Computed values

- the gas-phase dissociative electron attachment e⁻ + OsOF2 → OsF2⁻ + O: r²SCAN-D4//ωB97X-D3(BJ) (remark: not checked against measurements) thermochemical threshold energy at 0 K 3.51 eV
- electron-impact dissociative attachment of PbH4 gas forming PbH3 and H⁻: ωB97M-V//ωB97X-D3(BJ) (remark: not checked against measurements) thermochemical threshold energy at 0 K 2.10 eV
- gas-phase dissociative electron attachment e⁻ + Ru(MeCp)(dmpd) → Ru(MeCp)⁻ + dmpd, dmpd: 2,4-dimethylpentadienyl: ωB97M-V//ωB97X-D3(BJ) (remark: not checked against measurements; a ground state's spin is unsure) thermochemical threshold energy at 0 K 4.76 eV
- the gas-phase ion-pair formation e⁻ + AlMe2(OMe) → AlMe(OMe)⁺ + CH3⁻ + e⁻: CCSD(T)//ωB97X-D3(BJ) (remark: not checked against measurements) thermochemical threshold energy at 0 K 9.85 eV
- gas-phase dissociative ionization e⁻ + HfMe → Hf⁺ + CH3 + 2 e⁻: r²SCAN-D4//ωB97X-D3(BJ) (remark: not checked against measurements; an atom's spin-orbit lowering may be too small) thermochemical threshold energy at 0 K 9.44 eV
- electron-attachment-induced fragmentation of vapor-phase SiCl2BrI into SiCl2I⁻ and neutral Br: PBE0-D3(BJ)//ωB97X-D3(BJ) (remark: not checked against measurements) thermochemical threshold energy at 0 K 0.78 eV
- dissociative electron ionisation of an isolated RuO2 molecule into RuO⁺, atomic oxygen and 2 outgoing electrons: B2GP-PLYP-D3(BJ)//ωB97X-D3(BJ) (remark: not checked against measurements; a ground state's spin is unsure) thermochemical threshold energy at 0 K 14.01 eV
- gas-phase dissociative electron attachment e⁻ + nBuNH2 → CH3CH2CH2CHNH2⁻ + H, parent molecule: butylamine: ωB97M-V//ωB97X-D3(BJ) (remark: not checked against measurements) thermochemical threshold energy at 0 K 4.19 eV
- e + MoO(OH)2 → OH + MoO(OH)+ + 2e (dissociative ionization, gas phase): B2GP-PLYP-D3(BJ)//ωB97X-D3(BJ) (remark: not checked against measurements; a ground state's spin is unsure) thermochemical threshold energy at 0 K 12.25 eV
- the gas-phase ion-pair formation e⁻ + TaF4(OH) → TaF3(OH)⁺ + F⁻ + e⁻: B2GP-PLYP-D3(BJ)//ωB97X-D3(BJ) (remark: not checked against measurements) thermochemical threshold energy at 0 K 9.62 eV
- gas-phase dissociative electron attachment e⁻ + GaH3(NHMe2) → GaH2(NHMe2)⁻ (as loosely held pieces) + H: PBE0-D3(BJ)//ωB97X-D3(BJ) (remark: not checked against measurements) thermochemical threshold energy at 0 K 2.86 eV
- the gas-phase dissociative ionization e⁻ + FeCp2 → FeCp + Cp⁺ + 2 e⁻: B2GP-PLYP-D3(BJ)//ωB97X-D3(BJ) (remark: not checked against measurements; a ground state's spin is unsure) thermochemical threshold energy at 0 K 12.93 eV
- gas-phase dissociative ionization e⁻ + EtOH → CH2OH⁺ + CH3 + 2 e⁻, parent molecule: ethanol: B2GP-PLYP-D3(BJ)//ωB97X-D3(BJ) (remark: this method's mean absolute error is over its lab check's limit) thermochemical threshold energy at 0 K 11.10 eV
- electron-induced heterolytic cleavage IrOCl2 → IrOCl⁺ + Cl⁻ in the gas phase: B2GP-PLYP-D3(BJ)//ωB97X-D3(BJ) (remark: not checked against measurements; spin-contaminated) thermochemical threshold energy at 0 K 9.58 eV
- gas-phase dissociative electron attachment e⁻ + IrCp(thf) → Ir(thf) + Cp⁻, thf: tetrahydrofuran: ωB97M-V//ωB97X-D3(BJ) (remark: not checked against measurements; includes a large, rough spin-orbit shift; a ground state's spin is unsure) thermochemical threshold energy at 0 K 1.76 eV
- gas-phase dissociative ionization e⁻ + Zn(OH)(acac) → Zn(OH) + acac⁺ (rearranged) + 2 e⁻, acac: acetylacetonato: ωB97M-V//ωB97X-D3(BJ) (remark: not checked against measurements) thermochemical threshold energy at 0 K 12.38 eV